Simulation summary

ordered Hf0.5Zr0.5Cu3 in Pmm2, neutral copper vacancy (V(Cu)) (site 3 of 4), 32-atom cell, from the pure elements by DFT-PBEsol => formation energy 0.98 eV
chalcopyrite AlCuSe2 in I-42d, substitutional lithium impurity at the aluminum site (Li(Al)), 1 in 8 by DFT-r2SCAN => lattice constant a 5.568 Å, lattice constant c 11.18 Å, mean distance from the doped site to its 4 nearest neighbours 2.468 Å, change in volume per atom 0.229 %
Ge2Si8TaW4 in I4/mmm, substitutional aluminum impurity at the silicon site (Al(Si)) (site 2 of 4), 12.5% Al by DFT-r2SCAN => density of states within about 0.4 eV of the Fermi level 0.226 states/eV per atom
PtV2Se6 in C2/m, sheet, 2 layers by DFT-r2SCAN => density of states within about 0.2 eV of the Fermi level 0.330 states/eV per atom, spin polarisation near the Fermi level 50.49 %, largest spin moment on one atom 1.359 μB
Ca2CuGe3Ir4 in C222, substitutional silicon impurity at the germanium site (Si(Ge)) (4-fold site), 1 in 9 by mBEEF => density of states within about 0.4 eV of the Fermi level 0.380 states/eV per atom
Ca2Ge4Pd3Rh in P-4m2, neutral calcium vacancy (V(Ca)), 40-atom cell by DFT-PBEsol => density of states within about 0.4 eV of the Fermi level 0.445 states/eV per atom
BiC4Y8 in C2/m, (110)-oriented surface, 6.9 Å film by DFT-HSE06 (remark: doubtful: the gap is so narrow that the bands may be crossed or inverted) => computed band gap 0.03 eV
AlB2-type B2Hf in P6/mmm by OFR2 => density of states within about 0.4 eV of the Fermi level 0.097 states/eV per atom
BO3Rh in R-3c, substitutional platinum impurity at the rhodium site (Pt(Rh)), 1 in 8 by DFT-r2SCAN => computed widest gap near the Fermi level 1.116 eV, computed gap between filled and empty levels 0.000 eV
AuInMg in F-43m by DFT-r2SCAN => computed band gap 0.00 eV
AgC3Ti4 in P63/mmc by DFT-PBEsol => density of states within about 0.4 eV of the Fermi level 0.461 states/eV per atom, shear modulus (Hill average) 92.76 GPa, Young's modulus (Hill average) 236.5 GPa, elastic constant C11 362.0 GPa, elastic constant C12 116.7 GPa, elastic constant C13 80.91 GPa
Al3AuPt2Zr3 in P-62m, (10-10)-oriented surface, 17.7 Å film by DFT-PBEsol => work function 3.75 eV